According to RPBE//rev-vdW-DF2, the reaction C2H4* → CH2CH* + H* on Rh(111) has an activation barrier relative to the adsorbed reactant of 0.62 eV and a transition-state energy referenced to the vapor-phase reactant of 0.10 eV.

According to RPBE//rev-vdW-DF2, the reaction CH3CCH* → CH3C* + CH* on Al/Rh-terminated RhAl(110) has an activation barrier relative to the adsorbed reactant of 2.02 eV and a transition-state energy referenced to the vapor-phase reactant of 0.57 eV.

According to optB88-vdW//rev-vdW-DF2, the loss of one F atom from adsorbed CF$_{3}$C(O)O to the Ir(111) surface, leaving CF$_{2}$C(O)O* and F* (remark: the same calculation in rev-vdW-DF2 missed its lab check; the barrier may be too low, as DFT didn't follow the whole path) has an activation barrier relative to the adsorbed reactant of 1.39 eV.

According to optB88-vdW//rev-vdW-DF2, the reaction Ru(EtCp)2* → Ru(cyclo[C(CHCH3)CHCHCHCH])(EtCp)* + H* on Ru(10-11) (remark: the same calculation in rev-vdW-DF2 missed its lab check) has an activation barrier relative to the adsorbed reactant of 0.51 eV and a transition-state energy referenced to the vapor-phase reactant of -1.09 eV.

At the r2SCAN+rVV10//rev-vdW-DF2 level, the elementary step Al(C$_{2}$H$_{5}$)F$_{2}$* + * → AlF$_{2}$* + C$_{2}$H$_{5}$* on Al-terminated Al$_{3}$Ti(110) (remark: the same calculation in rev-vdW-DF2 missed its lab check; the top lies below the separated reactants or products) shows an activation barrier relative to the adsorbed reactant of 0.52 eV and a transition-state energy referenced to the vapor-phase reactant of -1.66 eV.

At the rev-vdW-DF2 level, *CH$_{3}$N(CH$_{2}$)CH$_{3}$ → *CH$_{3}$N(CH$_{2}$)CH$_{2}$ + *H on the Al/Ir-terminated IrAl(110) facet (remark: this method missed its lab check) shows an activation barrier relative to the adsorbed reactant of 0.53 eV.

According to r2SCAN+rVV10//rev-vdW-DF2, the reaction Mo(NH3)(CO)2* → Mo(NH2)(CO)2* + H* on Mo/N-terminated β-Mo2N(001) (remark: the same calculation in rev-vdW-DF2 missed its lab check; the surface itself rearranges) has an activation barrier relative to the adsorbed reactant of 1.09 eV.

According to r2SCAN+rVV10//rev-vdW-DF2, the reaction cyclo[C(CH3)(SiH)CHCHCHCH]* → (MeCp)* + SiH* on Sc/Si-terminated ScSi(010) (axes c < a < b) (remark: the same calculation in rev-vdW-DF2 missed its lab check; the program warned about an electronic state) has an activation barrier relative to the adsorbed reactant of 0.28 eV.

At the RPBE//rev-vdW-DF2 level, SiH$_{3}$F* → SiH$_{3}$* + F* on the Si-terminated NiSi$_{2}$(111) surface shows an activation barrier relative to the adsorbed reactant of 1.11 eV and a transition-state energy referenced to the vapor-phase reactant of 1.21 eV.

According to rev-vdW-DF2, the reaction SiICH2CHCH2* → SiCH2CHCH2* + I* on Ni/Si-terminated NiSi(111) (remark: this method missed its lab check; the surface itself rearranges; the saddle has no imaginary mode on a rigid slab) has an activation barrier relative to the adsorbed reactant of 0.02 eV.

At the optB88-vdW//rev-vdW-DF2 level, the reaction CH3N(CH2)NH2* → CH3N(CH)NH2* + H* on Co(0001) (remark: the same calculation in rev-vdW-DF2 missed its lab check) shows an activation barrier relative to the adsorbed reactant of 0.60 eV.

According to r2SCAN+rVV10//rev-vdW-DF2, the reaction SiBr2Cl2* → SiBrCl2* + Br* on Si-terminated tetragonal WSi2(112) (remark: the same calculation in rev-vdW-DF2 missed its lab check) has an activation barrier relative to the adsorbed reactant of 0.46 eV and a transition-state energy referenced to the vapor-phase reactant of -0.03 eV.

At the RPBE//rev-vdW-DF2 level, the surface reaction CH$_{2}$NH$_{2}$_ads → CH$_{2}$_ads + NH$_{2}$_ads on tetragonal MoSi$_{2}$(112), Si termination shows an activation barrier relative to the adsorbed reactant of 1.11 eV.

At the optB88-vdW//rev-vdW-DF2 level, the reaction Ti(CH3CH(CH3)O)4* → Ti(CH3CH(CH3)O)3(CH3C(CH3)O)* + H* on Si-terminated C54-TiSi2(111) (remark: the same calculation in rev-vdW-DF2 missed its lab check; DFT didn't follow the whole path) shows an activation barrier relative to the adsorbed reactant of 1.12 eV and a transition-state energy referenced to the vapor-phase reactant of -0.95 eV.

At the r2SCAN+rVV10//rev-vdW-DF2 level, cyclo[C(CH$_{2}$CH$_{3}$)(SiCl)CHCHCHCH]* dissociation to (EtCp)* and SiCl* over Si-terminated IrSi(011) (indexed with b < a < c) (remark: the same calculation in rev-vdW-DF2 missed its lab check) shows an activation barrier relative to the adsorbed reactant of 0.52 eV.

According to r2SCAN+rVV10//rev-vdW-DF2, CH$_{3}$NH$_{2}$* dissociation into CH$_{3}$* + NH$_{2}$* on the nitrogen-terminated (10$\bar{1}$1) surface of ε-TaN (remark: the same calculation in rev-vdW-DF2 missed its lab check) has an activation barrier relative to the adsorbed reactant of 1.72 eV and a transition-state energy referenced to the vapor-phase reactant of -0.32 eV.

According to r2SCAN+rVV10//rev-vdW-DF2, the reaction Ru(acac)2(CO)2* → Ru(acac)(CO)2* + acac* on Ru/Si-terminated CsCl-type RuSi(110) (acac: acetylacetonate) (remark: the same calculation in rev-vdW-DF2 missed its lab check; DFT didn't follow the whole path) has an activation barrier relative to the adsorbed reactant of 0.64 eV and a transition-state energy referenced to the vapor-phase reactant of -0.56 eV.

According to r2SCAN+rVV10//rev-vdW-DF2, the reaction Al(C2H5)3* → Al(C2H5)2* + C2H5* on Al-terminated RuAl(100) precovered with 4.7 C2H5 per nm² (1.07 nm² cell) (remark: the same calculation in rev-vdW-DF2 missed its lab check on clean surfaces' barriers; the barrier may be too high, as the path starts above the reactants' lowest state; the layer rearranges into a higher form than its reference, and a lower one may exist) has an activation barrier relative to the adsorbed reactant of 1.61 eV and a transition-state energy referenced to the vapor-phase reactant of 0.87 eV.

According to optB88-vdW//rev-vdW-DF2, the elementary step Si$_{2}$H$_{6}$* → SiH$_{3}$SiH$_{2}$* + H* on O-covered Mo(110) with 8.0 preadsorbed O atoms per nm² (1.12 nm² cell) (remark: the same calculation in rev-vdW-DF2 missed its lab check on clean surfaces' barriers; the layer rearranges into a higher form than its reference, and a lower one may exist; an adsorbate has partly split; an adsorbed state may be short-lived; it may split as it lands) has an activation barrier relative to the adsorbed reactant of 0.06 eV.

At the RPBE//rev-vdW-DF2 level, the reaction SiCHCH2* → CH2CH* + Si* on Cu(111) (remark: the saddle has no imaginary mode on a rigid slab) shows an activation barrier relative to the adsorbed reactant of 1.40 eV.

At the optB88-vdW//rev-vdW-DF2 level, the reaction Hdmap* → dmap* + H* on Al/Ni-terminated NiAl(110) (Hdmap: 1-dimethylamino-2-propanol, dmap: 1-dimethylamino-2-propoxide) (remark: the same calculation in rev-vdW-DF2 missed its lab check) shows an activation barrier relative to the adsorbed reactant of 0.33 eV and a transition-state energy referenced to the vapor-phase reactant of -0.88 eV.

According to r2SCAN+rVV10//rev-vdW-DF2, the elementary step Al(CH$_{3}$O)I$_{2}$* + * → AlI$_{2}$* + CH$_{3}$O* on Al-terminated Al$_{3}$Ta(110) (remark: the same calculation in rev-vdW-DF2 missed its lab check; a stray imaginary mode, so a lower structure may lie near) has an activation barrier relative to the adsorbed reactant of 1.02 eV and a transition-state energy referenced to the vapor-phase reactant of -2.24 eV.

According to rev-vdW-DF2, CCN* → CN* + C* on Al/Sc-terminated Al$_{3}$Sc(111) (remark: this method missed its lab check) has an activation barrier relative to the adsorbed reactant of 1.53 eV.

According to optB88-vdW//rev-vdW-DF2, the elementary step Si(CH$_{3}$)$_{3}$* + * → Si(CH$_{3}$)$_{2}$* + CH$_{3}$* on W(110) (remark: the same calculation in rev-vdW-DF2 missed its lab check) has an activation barrier relative to the adsorbed reactant of 0.50 eV.

According to RPBE//rev-vdW-DF2, *CH$_{3}$CCHCCH$_{2}$ → *CH$_{3}$CCHCCH + *H on the Al/Co-terminated CoAl(110) facet has an activation barrier relative to the adsorbed reactant of 0.27 eV.

At the RPBE//rev-vdW-DF2 level, the reaction Hf(N(CH3)2)4(NH)* → Hf(N(CH3)2)4* + NH* on Hf/N-terminated HfN(100) (remark: the program warned about an electronic state) shows an activation barrier relative to the adsorbed reactant of 1.92 eV.